Calculated properties

When Ti4WN5 (I4/m, tetragonal) is calculated with r2SCAN meta-GGA, the shear modulus is 178 GPa and the Young's modulus is 448 GPa.
We ran r²SCAN+rVV10 on CsYO2 (R-3m, rhombohedral) and found that its calculated least direct gap is 3.22 eV.
When AgAu2In3O6 (C2/m, monoclinic) is calculated with HSE06 hybrid DFT, the calculated band gap is 1.35 eV.
When TlSe2(213) (I4/mcm, tetragonal) is calculated with r2SCAN meta-GGA, the surface energy is 0.21 J/m².
When Li13W15N28 (R3, rhombohedral) is calculated with r2SCAN meta-GGA (remark: the magnetic order is undecided), the magnetic moment is 0.01 μB per atom.
We ran r2SCAN meta-GGA on the (110) surface of BeZnGe2As4 (Pc) and found that its surface energy is 0.77 J/m².
We ran r2SCAN meta-GGA on CsLa4As2Te3 (R-3m, rhombohedral) and found that its formation energy is -1.81 eV per atom.
We ran HSE06 hybrid DFT on Ca8Gd15AuO32 (C2/m, monoclinic) and found that its formation energy is -3.16 eV per atom.
When monoclinic sodium hexafluoroscandate is calculated with r2SCAN meta-GGA, the magnetic moment is 0.00 μB per atom.
We ran r2SCAN meta-GGA on NdZnAsO (R-3m, rhombohedral) and found that its formation energy is -1.97 eV per atom.
When NiZr19Br19 (R-3, rhombohedral) is calculated with r²SCAN+rVV10, the volume is 25.0 Å³ per atom.
When Zr3Ni4Sn3 (I-4m2, tetragonal) is calculated with r2SCAN meta-GGA, the bulk modulus is 140 GPa.
When MnCo5Pt4(001) (C2, monoclinic) is calculated with r2SCAN meta-GGA, the surface energy is 1.71 J/m².
When Cu2NiSn (Pmn21) is calculated with HSE06 hybrid DFT, the magnetic moment is 0.00 μB per atom.
We ran HSE06 hybrid DFT on Hg3Ti5Br10 (P3m1, trigonal) and found that its calculated least direct gap is 0.95 eV and its calculated band gap with spin-orbit coupling is 0.00 eV.
We ran r2SCAN meta-GGA on Ni3CoTe8 (C2/m, monoclinic) and found that its shear modulus is 18 GPa and its Young's modulus is 48 GPa.